* ZnHg₂Be (P2₁), uniaxial strain ∥ [001]: -1.5%: r2SCAN meta-GGA density of electronic states g(E) within roughly 0.2 eV on either side of the Fermi level 0.267 states/eV per atom
* Sn₂GePb (P3m1), uniaxial strain ∥ [0001]: -3%: DFT-LDA density of electronic states g(E) within roughly 0.2 eV on either side of the Fermi level 0.192 states/eV per atom, mean Fermi velocity ⟨vF⟩ 3.929 10⁵ m/s
* L12 Cu₃Pd (Pm-3m): DFT (PBEsol) density of electronic states g(E) within roughly 0.2 eV on either side of the Fermi level 0.366 states/eV per atom, shear modulus (VRH average) 58.26 GPa, aggregate Young's modulus Y (VRH) 157.4 GPa, elastic modulus C11 217.6 GPa, elastic modulus C12 154.9 GPa, elastic modulus C44 88.07 GPa
* Ni, uniaxial strain ∥ [110]: -0.75%: DFT (PBEsol) density of electronic states g(E) within roughly 0.2 eV on either side of the Fermi level 1.615 states/eV per atom, mean Fermi velocity ⟨vF⟩ 2.939 10⁵ m/s, near-EF spin polarization -79.16 %, maximum atom-resolved spin moment 0.694 μ_B, strain energy per atom 0.591 meV/atom, uniaxial normal stress (compression negative) -2.378 GPa [observed: unstrained Ni (fcc, Fm-3m): ordered moment = 0.6 μB (for Ni, 0 K, neutron diffraction)]
* GaBAsSb (R3m): DFT (PBEsol) density of electronic states g(E) within roughly 0.2 eV on either side of the Fermi level 0.360 states/eV per atom, mean Fermi velocity ⟨vF⟩ 8.942 10⁵ m/s
* hcp Mo: DFT (PBE) density of electronic states g(E) within roughly 0.2 eV on either side of the Fermi level 1.309 states/eV per atom, mean Fermi velocity ⟨vF⟩ 5.199 10⁵ m/s
* CuZnS2 (Pmc21): DFT (PBE) density of electronic states g(E) within roughly 0.2 eV on either side of the Fermi level 0.674 states/eV per atom
* MoN (P6₃mc): r²SCAN+rVV10 density of electronic states g(E) within roughly 0.2 eV on either side of the Fermi level 0.677 states/eV per atom, mean Fermi velocity ⟨vF⟩ 3.963 10⁵ m/s
* rock salt LaS: r²SCAN+rVV10 density of electronic states g(E) within roughly 0.2 eV on either side of the Fermi level 0.537 states/eV per atom, mean Fermi velocity ⟨vF⟩ 7.452 10⁵ m/s
* LiPt7 (Fm-3m), +1.6% uniaxial strain along [110], other dimensions held: DFT (PBE) density of electronic states g(E) within roughly 0.2 eV on either side of the Fermi level 1.185 states/eV per atom, strain energy per atom 3.797 meV/atom, uniaxial normal stress (compression negative) 4.936 GPa
* Si₂CGe (P3m1), ε_biax = +3% in the (0001) plane: PW91 density of electronic states g(E) within roughly 0.2 eV on either side of the Fermi level 0.098 states/eV per atom
* Ni₂PBr (P3m1): DFT (PBEsol) density of electronic states g(E) within roughly 0.2 eV on either side of the Fermi level 0.988 states/eV per atom, mean Fermi velocity ⟨vF⟩ 2.561 10⁵ m/s, near-EF spin polarization -35.83 %, maximum atom-resolved spin moment 0.503 μ_B
* fcc Zr: DFT (PBE) density of electronic states g(E) within roughly 0.2 eV on either side of the Fermi level 1.516 states/eV per atom, mean Fermi velocity ⟨vF⟩ 4.780 10⁵ m/s, ħω_p (directional average) 6.547 eV, ⟨ρλ⟩ (orientational average) 5.918 10⁻¹⁶ Ω m², total energy relative to the hexagonal close-packed (A3) phase 39.96 meV/atom
* B2NAs (R3m), on the lattice of B2NP: TPSS density of electronic states g(E) within roughly 0.2 eV on either side of the Fermi level 0.081 states/eV per atom
* CdGeSe₂ (P4mm), using the CdSnSe₂ cell parameters: DFT-LDA density of electronic states g(E) within roughly 0.2 eV on either side of the Fermi level 0.251 states/eV per atom, mean Fermi velocity ⟨vF⟩ 4.431 10⁵ m/s
* Sn₂Mg₂As₃ (R3m): r2SCAN meta-GGA density of electronic states g(E) within roughly 0.2 eV on either side of the Fermi level 0.254 states/eV per atom
* Mo₃WN₂ (Imm2), ε_biax = -1.6% in the (100) plane: DFT (PBE) density of electronic states g(E) within roughly 0.2 eV on either side of the Fermi level 0.583 states/eV per atom, strain energy per atom 12.99 meV/atom, average in-plane stress (tensile positive) -10.58 GPa
* AgIn2 (C2/m): DFT (PBEsol) density of electronic states g(E) within roughly 0.2 eV on either side of the Fermi level 0.380 states/eV per atom, mean Fermi velocity ⟨vF⟩ 11.08 10⁵ m/s
* PbSi₂ (C2/m), ε_biax = +1.6% in the (001) plane: DFT (PBE) density of electronic states g(E) within roughly 0.2 eV on either side of the Fermi level 0.089 states/eV per atom, strain energy per atom 4.330 meV/atom, average in-plane stress (tensile positive) 1.601 GPa
* Fe2Co3Ni3 (P-4m2), -1.6% biaxial strain in the (001) plane: DFT (PBE) density of electronic states g(E) within roughly 0.2 eV on either side of the Fermi level 0.791 states/eV per atom, near-EF spin polarization -61.24 %, maximum atom-resolved spin moment 2.734 μ_B, strain energy per atom 4.557 meV/atom, average in-plane stress (tensile positive) -4.118 GPa
* Cu4InBi (P-6m2), at 12 GPa: DFT (PBE) density of electronic states g(E) within roughly 0.2 eV on either side of the Fermi level 0.312 states/eV per atom
* Zn₃Ti₂Sb₄ (P-43m), at 1 GPa: DFT (PBE) density of electronic states g(E) within roughly 0.2 eV on either side of the Fermi level 0.496 states/eV per atom, near-EF spin polarization 78.54 %, maximum atom-resolved spin moment 1.095 μ_B
* RuMo (P-6m2): DFT (PBE) density of electronic states g(E) within roughly 0.2 eV on either side of the Fermi level 0.936 states/eV per atom, mean Fermi velocity ⟨vF⟩ 4.891 10⁵ m/s
* VSnSe4, sheet, -2% uniaxial strain along a shortest lattice vector: DFT (PBE) density of electronic states g(E) within roughly 0.2 eV on either side of the Fermi level 0.373 states/eV per atom